* amorphous Al2O3 with 7.2 OH per nm², reaction O-H* + MoO2Cl2 → O-MoO2Cl* + HCl at a full inhibitor layer of butyltrihydroxysilane (bound by Si(nBu)(OH)3 + OH* → SiC4H11O3* + H2O; 3.6 per nm²), 1.11 nm² cell: r2SCAN+rVV10 (remark: not checked against measurements; from a constrained structure, not a true saddle; one patch of a glass that a learned potential made; the slab has a lower form) transition-state energy (relative to the separated reactants) 0.29 eV, activation barrier (from the adsorbed state) 1.13 eV
* methyl-terminated amorphous SiO₂ with residual OH (2.8 Si-CH₃ and 1.4 OH per nm²), a model of SiOCH, reaction O-H* + SiMe2(NMe2)2 → O-SiMe2(NMe2)* + HNMe2 (SiMe2(NMe2)2 = bis(dimethylamino)dimethylsilane), surface cell area 1.45 nm²: HSE06-D3(BJ)//r2SCAN+rVV10 (remark: not checked against measurements; one patch of a glass that a learned potential made; the slab may have a lower form) reaction energy (from the separated reactants to the adsorbed products) -1.64 eV, reaction energy (from the separated reactants to the separated products) -1.18 eV, desorption energy of the gaseous product 0.47 eV
* monoclinic (P21/c) Hf0.5Zr0.5O2 with V on 12.5% of the cation sites and N on 6.25% of the anion sites, stress-free, one quasi-random Hf14Zr14V4O60N4 cell: DFT-r2SCAN (remark: not checked against measurements) mean optical permittivity 5.06
* bare TiN(100), surface Ti atom (bonded to 5 N, and to N of the adsorbate; level with the adsorbate-free surface's top heavy atom; one of 3 alike) beside intact adsorbed HfCp(NMe2)3, coverage 0.86 per nm²: RPBE ΔSCF on r2SCAN+rVV10 geometries (remark: its lab check passed, but had no case like this; its calibration, in a metal, may not carry over) core-level Ti 2p3/2 binding energy (from the Fermi level, calibrated to one measured line) 454.89 eV
* Cl at the Mo(110)/TiN(111) coincidence interface with Ti-terminated TiN, A = 0.98 nm² per solute, coincidence lattice of 14:13 surface meshes, azimuthal rotation 0.8°, TiN strained by 0.2% and -2.7%: RPBE (remark: the same calculation in r2SCAN missed its lab check; an idealized interface, with no sites tried inside the TiN) Rice-Wang change in the work of separation per solute atom (negative if embrittling) (solute on the TiN fracture surface) -5.36 eV
* CaF2-type NiSi₂, F in an interstitial position (Fᵢ), in the lowest-lying minimum on its diffusion path: DFT-PBEsol (remark: not checked against measurements) isotropic principal value of the elastic dipole (positive if it expands the crystal) 5.3 eV
* process H₂O + Si(OH)₃(NHSiF₃) → Si(OH)₃(NH₂) + SiF₃(OH) in the aqueous phase, undissociated solutes at 1 mol L⁻¹ in pure water, no explicit solvent molecules: LC-ωPBE-D3(BJ)/SMD//B3LYP-D4 (remark: checked against only a few measurements) Gibbs energy of reaction at 25 °C -28.2 kJ/mol
* hydroxylated rutile SnO2(110), with 4.7 terminal OH and 4.7 bridging OH per nm², after replacing 0.8 OH per nm² by Cl, reaction OH(surface) + 1/2 Cl2(g) → Cl(surface) + 1/2 O2(g) + 1/2 H2(g), 1.29 nm² supercell: rev-vdW-DF2//r2SCAN+rVV10 (remark: not checked against measurements; sensitive to the slab's thickness) mean reaction energy (from zero up to this coverage) 1.21 eV
* unmodified ZrO₂(-111) in the monoclinic phase, ordered monolayer of the amine C4H11N (R-NH2 → RNH2*, R = butyl): r2SCAN+rVV10 on rev-vdW-DF2 geometries (remark: this kind of calculation missed its lab check) packing density with the lowest energy per molecule (out of 2.25 and 4.51) 2.25 molecules/nm²
* reaction in which H₂O₂ in water oxidizes the silicon–germanium bond of the SiGe model cluster SiH(GeH₃)(OH)-GeH₃, 3 more waters included explicitly, 1 mol dm⁻³ etchant, oxidation proceeds stepwise: ωB97M-V/C-PCM//B3LYP-D4 (remark: this method missed its lab check) Gibbs energy of the reactant complex relative to the separated reactants (25 °C) 31.2 kJ/mol, Gibbs energy of the first intermediate relative to the separated reactants (adduct, 25 °C) 80.0 kJ/mol, Gibbs energy of the second intermediate relative to the separated reactants (adduct, 25 °C) 43.8 kJ/mol, Gibbs energy of the third transition state relative to the separated reactants (Ge-O forms, Si-Ge breaks, O-O breaks and H transfer, 25 °C) 88.1 kJ/mol, Gibbs energy of the product complex relative to the separated reactants (25 °C) -430.5 kJ/mol
* gas-phase reaction AlH2(OH) → AlH + H2O: PBE0-D3(BJ) (remark: not checked against measurements) activation enthalpy at 298 K (one step) 292.5 kJ/mol, activation entropy at 298 K and 1 bar (one step) 9 J/(mol K)
* tetragonal (P42/nmc) phase of HfO₂ doped with Ni on 3.12% of cation sites, with 1.56% of the O sites vacant for charge compensation, zero stress, one Hf₃₁NiO₆₃ special quasirandom structure (SQS): DFT (LDA) (remark: the same calculation in r2SCAN+rVV10 missed its lab check; the tetragonal cell is distorted, and is tetragonal only on average) energy relative to the polar Pca21 phase 50.1 meV per formula unit
* amorphous MoO₃ with 4.1 OH/nm² (model of the native oxide on Mo), reaction O-H* + RuO4 → O-RuO3(OH)*, supercell area 1.46 nm², p_gas = 10 Pa: transition-state theory on optB88-vdW//r2SCAN+rVV10 (remark: r2SCAN+rVV10 missed its lab check on sticking probabilities; an upper limit; from a constrained structure, not a true saddle; one patch of a glass that a learned potential made; the product can fall back, so it assumes a further step that takes 1 s; with estimated vibrations) log10 of the net rate per site in s⁻¹, ignoring competing reactions (150 °C) -16.7, log10 of the net rate per site in s⁻¹, ignoring competing reactions (250 °C) -15.8, log10 of the net rate per site in s⁻¹, ignoring competing reactions (350 °C) -15.1, log10 of the net rate per site in s⁻¹, ignoring competing reactions (450 °C) -14.6
* cubic Al₂Au (Fm-3m, No. 225), Au vacancy (VAu): RPBE + defect scattering theory (remark: not checked against measurements; spin-orbit coupling would change it) residual resistivity in the dilute limit 5.98 μΩ cm per at.%
* AlN(0001) with 0.75 ML NH₂ + 0.25 ML NH₃ on the surface Al atoms, reaction N-H* + butanal → N-(butanal·H)*, surface cell area 1.00 nm²: r2SCAN+rVV10 (remark: this method missed its lab check on barriers; the polar slab has an unscreened field) transition-state energy (relative to the separated reactants) 0.15 eV
* Pt2Al3 (P-3m1), off-center C on Al's site, the 2d Al site: DFT-r2SCAN (remark: not checked against measurements) formation energy relative to that of C's most stable site (extreme Pt-rich limit, where a native defect costs no energy) 0.67 eV, formation energy relative to that of C's most stable site (extreme Al-rich limit, where a native defect costs no energy) 4.10 eV, formation energy relative to that of C's most stable site (chemical potentials midway between their two extremes) 1.94 eV
* 4H-SiC, substitutional Cr on the Si site (CrSi), 4H polytype, charge 0, spin 1, on the quasi-cubic site of Si, about C3v symmetry, nucleus: C with 3 Si at 1.88 Å and 1 Cr at 1.97 Å, 1.97 Å from the atom with the most spin: DD-PBE0 on HSE06 geometries isotropic ¹³C hyperfine coupling a -20.5 MHz, axial ¹³C hyperfine coupling b (A∥ = a + 2b) -0.76 MHz, net spin on the atom (in its Voronoi cell) -0.042 electrons
* crystalline Rh (Fm-3m), etch reaction Rh(s) + 2 Hacac(g) → Rh(acac)2(g) + H2(g): rev-vdW-DF2//r2SCAN+rVV10 (remark: only r2SCAN+rVV10 has a lab check's verdict) overall reaction energy per atom removed 2.04 eV
* F⁻-induced rupture of the Si–Si bond in the model SiGe cluster Si(GeH₃)₂(OH)-SiH₃ in water, 3 additional explicit water molecules, 1 M etchant, associative mechanism: r2SCAN-D4/SMD//B3LYP-D4 (remark: this method missed its lab check; the change with temperature is unreliable) log10 of the Eyring rate per bond in s⁻¹ (80 °C, 1 mol/L of etchant) 0.7
* gas-phase dissociative electron attachment e⁻ + BHEt2 → BHEt⁻ + C2H5: PBE0-D3(BJ)//ωB97X-D3(BJ) (remark: not checked against measurements; a ground state's spin is unsure) thermochemical threshold energy at 0 K 4.13 eV
* m-Hf₀.₅Zr₀.₅O₂ (001) slab in vacuum (P21/c, 6 cation layers), Hf and Zr ordered in alternating planes, 2 × (O → 2 F) per face per 27 Å² surface cell: HSE06 on r2SCAN+rVV10 geometries (remark: not checked against measurements) surface energy (mean of both faces, relative to the crystal and free HF and H2O at 0 K) -0.97 J/m2, energy relative to the bulk monoclinic (P21/c) phase and free HF and H2O at 0 K -269.6 meV per cation, energy of the crystal that it was cut from relative to the bulk monoclinic (P21/c) phase 0.1 meV per cation, energy change from the bare film (per O replaced by 2 F, taking up HF and giving off H2O, negative if favorable) -2.088 eV, magnitude of the difference between its faces' vacuum levels 0.04 eV, change in ionisation energy from the bare film (from the bulk band edge, mean of both faces) 1.89 eV
* the aqueous cleavage of the Si-O bond of Si(CH3)3-OSiH3 (a cluster model of a low-k organosilicate) by NH2O⁻, 3 further explicit waters, etchant at 1 mol/L, associative path: ωB97M-V/C-PCM//B3LYP-D4 (remark: this method missed its lab check; the change with temperature is unreliable) log10 of the Eyring rate per bond in s⁻¹ (80 °C, 1 mol/L of etchant) 3.5
* loss of one H atom from adsorbed CH₃C(CH)OH to the Cu(111) surface, leaving CH₃C(C)OH* and H*: rev-vdW-DF2 (remark: not checked against measurements) reaction energy (each species adsorbed separately) 0.24 eV
* gaseous Ge(vinyl)⁻, triplet, anion of: vinylgermanium: ωB97X-D3(BJ) Ge-C distance (center to ligand) 1.991 Å